Calculated properties

1. ZrS2 (space group R-3m): HSE06 calculated monolayer band gap 2.03 eV
2. Zn2P2S6 (space group #2): r2SCAN+rVV10 calculated monolayer band gap 3.45 eV, calculated monolayer direct band gap 3.60 eV
3. LiTl2CuSe2 (lithium thallium copper selenide) (space group #72): HSE06 calculated monolayer band gap 1.56 eV
4. RaRe2O8 (radium rhenium oxide) (space group #164): HSE06 calculated monolayer band gap 6.02 eV